r2SCAN gives BaSrPdAg (No. 38) an Eliashberg coupling constant λ of 0.19, a Σλ_ν/λ for the three lowest phonon branches (ν = 1–3) of 40 %, a superconducting transition temperature of 0.00 K, a superconducting critical temperature Tc (anisotropic calculation) of 0.00 K, an electronic heat capacity coefficient renormalised by electron-phonon coupling of 5.0 mJ/(K² mol of formula units) and a density of states at the Fermi level for both spins of 0.44 per eV per atom.
PBEsol + spin-orbit coupling predicts that ZrTiTe4 (P2/m) has an Eliashberg coupling constant λ of 0.37, a Σλ_ν/λ for the three lowest phonon branches (ν = 1–3) of 18 %, a superconducting transition temperature of 0.11 K, a superconducting critical temperature Tc (anisotropic calculation) of 0.16 K, a superconducting transition temperature from the McMillan formula of 0.13 K and a Tc (Allen-Dynes) of 0.14 K.
r2SCAN predicts that LaAuIn (No. 189) has an Eliashberg coupling constant λ of 0.27, a Σλ_ν/λ for the three lowest phonon branches (ν = 1–3) of 28 %, a superconducting transition temperature of 0.00 K, a superconducting critical temperature Tc (anisotropic calculation) of 0.00 K, an electronic heat capacity coefficient renormalised by electron-phonon coupling of 3.8 mJ/(K² mol of formula units) and a density of states at the Fermi level for both spins of 0.43 per eV per atom.
PBEsol + spin-orbit coupling gives YPdSn (P-62m) an Eliashberg coupling constant λ of 0.21, a Σλ_ν/λ for the three lowest phonon branches (ν = 1–3) of 32 %, a superconducting transition temperature of 0.00 K, a superconducting critical temperature Tc (anisotropic calculation) of 0.00 K, an electronic heat capacity coefficient renormalised by electron-phonon coupling of 3.1 mJ/(K² mol of formula units) and a density of states at the Fermi level for both spins of 0.36 per eV per atom.
r2SCAN gives Y3IrPt2Sn3 (No. 189) an Eliashberg coupling constant λ of 0.22, a Σλ_ν/λ for the three lowest phonon branches (ν = 1–3) of 20 %, a superconducting transition temperature of 0.00 K, a superconducting critical temperature Tc (anisotropic calculation) of 0.00 K, an electronic heat capacity coefficient renormalised by electron-phonon coupling of 9.7 mJ/(K² mol of formula units) and a density of states at the Fermi level for both spins of 0.38 per eV per atom.
PBEsol + spin-orbit coupling gives VW2Mo (No. 216) an Eliashberg coupling constant λ of 0.21, a Σλ_ν/λ for the three lowest phonon branches (ν = 1–3) of 27 %, a superconducting transition temperature of 0.00 K, a superconducting critical temperature Tc (anisotropic calculation) of 0.00 K, an electronic heat capacity coefficient renormalised by electron-phonon coupling of 5.1 mJ/(K² mol of formula units) and a density of states at the Fermi level for both spins of 0.45 per eV per atom.
r2SCAN predicts that TiCuSi (Pnma) has an Eliashberg coupling constant λ of 0.27, a Σλ_ν/λ for the three lowest phonon branches (ν = 1–3) of 15 %, a superconducting transition temperature of 0.00 K, a superconducting critical temperature Tc (anisotropic calculation) of 0.00 K, an electronic heat capacity coefficient renormalised by electron-phonon coupling of 5.1 mJ/(K² mol of formula units) and a density of states at the Fermi level for both spins of 0.57 per eV per atom.
PBEsol gives Fe5Ni4 (No. 139) a spin-resolved e-ph coupling parameter λ (minority spin) of 1.23 and an electron–phonon transport coupling constant λtr for minority-spin carriers of 1.08.
r2SCAN predicts that Sc3NiPd2 (No. 123) has an Eliashberg coupling constant λ of 0.35, a Σλ_ν/λ for the three lowest phonon branches (ν = 1–3) of 38 %, a superconducting transition temperature of 0.00 K, a superconducting critical temperature Tc (anisotropic calculation) of 0.21 K, an electronic heat capacity coefficient renormalised by electron-phonon coupling of 12 mJ/(K² mol of formula units) and a density of states at the Fermi level for both spins of 0.61 per eV per atom.
PBEsol + spin-orbit coupling gives SrCuSn2 (No. 63) an Eliashberg coupling constant λ of 0.52, a Σλ_ν/λ for the three lowest phonon branches (ν = 1–3) of 49 %, a superconducting transition temperature of 0.60 K, a superconducting critical temperature Tc (anisotropic calculation) of 0.87 K, a superconducting transition temperature from the McMillan formula of 0.71 K and a Tc (Allen-Dynes) of 0.73 K.
PBEsol gives keithconnite (Pd20Te7) an Eliashberg coupling constant λ of 0.52, a Σλ_ν/λ for the three lowest phonon branches (ν = 1–3) of 21 %, a superconducting transition temperature of 0.63 K, a superconducting critical temperature Tc (anisotropic calculation) of 0.67 K, a superconducting transition temperature from the McMillan formula of 0.76 K and a Tc (Allen-Dynes) of 0.78 K.
r2SCAN gives MoRhP (Pnma) an Eliashberg coupling constant λ of 0.30, a Σλ_ν/λ for the three lowest phonon branches (ν = 1–3) of 19 %, a superconducting transition temperature of 0.00 K, a superconducting critical temperature Tc (anisotropic calculation) of 0.00 K, an electronic heat capacity coefficient renormalised by electron-phonon coupling of 3.1 mJ/(K² mol of formula units) and a density of states at the Fermi level for both spins of 0.33 per eV per atom.
PBEsol + spin-orbit coupling predicts that Hf2AlN MAX phase (P63/mmc) has an Eliashberg coupling constant λ of 0.30, a Σλ_ν/λ for the three lowest phonon branches (ν = 1–3) of 17 %, a superconducting transition temperature of 0.00 K, a superconducting critical temperature Tc (anisotropic calculation) of 0.00 K, an electronic heat capacity coefficient renormalised by electron-phonon coupling of 4.2 mJ/(K² mol of formula units) and a density of states at the Fermi level for both spins of 0.34 per eV per atom.
r2SCAN gives Al8Si (I4/mmm) an Eliashberg coupling constant λ of 0.54, a Σλ_ν/λ for the three lowest phonon branches (ν = 1–3) of 19 %, a superconducting transition temperature of 2.6 K, a superconducting critical temperature Tc (anisotropic calculation) of 2.8 K, a superconducting transition temperature from the McMillan formula of 2.9 K and a Tc (Allen-Dynes) of 3.0 K.
PBEsol + spin-orbit coupling predicts that Zr5Sn3N (No. 193) has an Eliashberg coupling constant λ of 0.36, a Σλ_ν/λ for the three lowest phonon branches (ν = 1–3) of 13 %, a superconducting transition temperature of 0.12 K, a superconducting critical temperature Tc (anisotropic calculation) of 0.12 K, a superconducting transition temperature from the McMillan formula of 0.14 K and a Tc (Allen-Dynes) of 0.14 K.
r2SCAN predicts that NiCuZn2 (No. 123) has an Eliashberg coupling constant λ of 0.21, a Σλ_ν/λ for the three lowest phonon branches (ν = 1–3) of 44 %, a superconducting transition temperature of 0.00 K, a superconducting critical temperature Tc (anisotropic calculation) of 0.00 K, an electronic heat capacity coefficient renormalised by electron-phonon coupling of 4.6 mJ/(K² mol of formula units) and a density of states at the Fermi level for both spins of 0.40 per eV per atom.
r2SCAN predicts that TmMgIn (No. 189) has an Eliashberg coupling constant λ of 0.09, a Σλ_ν/λ for the three lowest phonon branches (ν = 1–3) of 23 %, a Tc (superconducting, no 4f moments) of 0.00 K, an anisotropic-gap critical temperature with the 4f electrons treated as non-magnetic of 0.00 K, an electronic heat capacity coefficient renormalised by electron-phonon coupling of 0.99 mJ/(K² mol of formula units) and a density of states at the Fermi level for both spins of 0.13 per eV per atom.
r2SCAN gives CaLaSn2 (No. 38) an Eliashberg coupling constant λ of 0.46, a Σλ_ν/λ for the three lowest phonon branches (ν = 1–3) of 30 %, a superconducting transition temperature of 0.57 K, a superconducting critical temperature Tc (anisotropic calculation) of 0.68 K, a superconducting transition temperature from the McMillan formula of 0.65 K and a Tc (Allen-Dynes) of 0.66 K.
r2SCAN gives Sr3Mg6In5 (No. 71) an Eliashberg coupling constant λ of 0.57, a Σλ_ν/λ for the three lowest phonon branches (ν = 1–3) of 23 %, a superconducting transition temperature of 1.3 K, a superconducting critical temperature Tc (anisotropic calculation) of 1.5 K, a superconducting transition temperature from the McMillan formula of 1.6 K and a Tc (Allen-Dynes) of 1.6 K.
r2SCAN gives Sc2InS (No. 160) an Eliashberg coupling constant λ of 0.31, a Σλ_ν/λ for the three lowest phonon branches (ν = 1–3) of 50 %, a superconducting transition temperature of 0.00 K, a superconducting critical temperature Tc (anisotropic calculation) of 0.16 K, an electronic heat capacity coefficient renormalised by electron-phonon coupling of 5.6 mJ/(K² mol of formula units) and a density of states at the Fermi level for both spins of 0.46 per eV per atom.
PBEsol predicts that YVB4 (No. 55) has an Eliashberg coupling constant λ of 0.13, a Σλ_ν/λ for the three lowest phonon branches (ν = 1–3) of 7 %, a superconducting transition temperature of 0.00 K, a superconducting critical temperature Tc (anisotropic calculation) of 0.00 K, an electronic heat capacity coefficient renormalised by electron-phonon coupling of 2.6 mJ/(K² mol of formula units) and a density of states at the Fermi level for both spins of 0.16 per eV per atom.
r2SCAN gives Zr5SiSb3 (No. 193) an Eliashberg coupling constant λ of 0.35, a Σλ_ν/λ for the three lowest phonon branches (ν = 1–3) of 8 %, a superconducting transition temperature of 0.00 K, a superconducting critical temperature Tc (anisotropic calculation) of 0.12 K, an electronic heat capacity coefficient renormalised by electron-phonon coupling of 12 mJ/(K² mol of formula units) and a density of states at the Fermi level for both spins of 0.43 per eV per atom.
r2SCAN predicts that Pd8In2Se (P4/mmm) has an Eliashberg coupling constant λ of 0.20, a Σλ_ν/λ for the three lowest phonon branches (ν = 1–3) of 29 %, a superconducting transition temperature of 0.00 K, a superconducting critical temperature Tc (anisotropic calculation) of 0.00 K, an electronic heat capacity coefficient renormalised by electron-phonon coupling of 8.7 mJ/(K² mol of formula units) and a density of states at the Fermi level for both spins of 0.28 per eV per atom.
PBEsol + spin-orbit coupling gives WMo (No. 227) an Eliashberg coupling constant λ of 0.32, a Σλ_ν/λ for the three lowest phonon branches (ν = 1–3) of 23 %, a superconducting transition temperature of 0.00 K, a superconducting critical temperature Tc (anisotropic calculation) of 0.00 K, an electronic heat capacity coefficient renormalised by electron-phonon coupling of 2.8 mJ/(K² mol of formula units) and a density of states at the Fermi level for both spins of 0.45 per eV per atom.
r2SCAN gives Sc3SiSe2 (No. 15) an Eliashberg coupling constant λ of 0.21, a Σλ_ν/λ for the three lowest phonon branches (ν = 1–3) of 7 %, a superconducting transition temperature of 0.00 K, a superconducting critical temperature Tc (anisotropic calculation) of 0.00 K, an electronic heat capacity coefficient renormalised by electron-phonon coupling of 5.5 mJ/(K² mol of formula units) and a density of states at the Fermi level for both spins of 0.32 per eV per atom.
PBEsol gives Fe7Al (I4/mmm) a spin-resolved e-ph coupling parameter λ (minority spin) of 0.28 and an electron–phonon transport coupling constant λtr for minority-spin carriers of 0.28.
PBEsol + spin-orbit coupling predicts that Sc3PtZn2 (P-3m1) has an Eliashberg coupling constant λ of 0.56, a Σλ_ν/λ for the three lowest phonon branches (ν = 1–3) of 48 %, a superconducting transition temperature of 1.2 K, a superconducting critical temperature Tc (anisotropic calculation) of 1.4 K, a superconducting transition temperature from the McMillan formula of 1.5 K and a Tc (Allen-Dynes) of 1.5 K.
r2SCAN predicts that TmPt2Si (No. 62) has an Eliashberg coupling constant λ of 0.42, a Σλ_ν/λ for the three lowest phonon branches (ν = 1–3) of 24 %, a Tc (superconducting, no 4f moments) of 0.28 K, an anisotropic-gap critical temperature with the 4f electrons treated as non-magnetic of 0.30 K, a McMillan superconducting critical temperature in the absence of 4f moments of 0.33 K and a critical temperature Tc from the Allen–Dynes formula with the 4f electrons treated as nonmagnetic of 0.34 K.
PBEsol predicts that Mn2RuSn (I-4m2) has an electron phonon coupling lambda (carriers by spin, other) of 0.11 and a transport electron phonon coupling (carriers by spin, other) of 0.12.
PBEsol predicts that Cu3Au-type Mn3Sb has a spin-resolved e-ph coupling parameter λ (minority spin) of 0.44 and an electron–phonon transport coupling constant λtr for minority-spin carriers of 0.43.
r2SCAN gives YAuAl3 (I4mm) an Eliashberg coupling constant λ of 0.27, a Σλ_ν/λ for the three lowest phonon branches (ν = 1–3) of 40 %, a superconducting transition temperature of 0.00 K, a superconducting critical temperature Tc (anisotropic calculation) of 0.00 K, an electronic heat capacity coefficient renormalised by electron-phonon coupling of 3.6 mJ/(K² mol of formula units) and a density of states at the Fermi level for both spins of 0.24 per eV per atom.
PBEsol predicts that TaMn2B4 (No. 71) has a spin-resolved e-ph coupling parameter λ (minority spin) of 0.41 and an electron–phonon transport coupling constant λtr for minority-spin carriers of 0.40.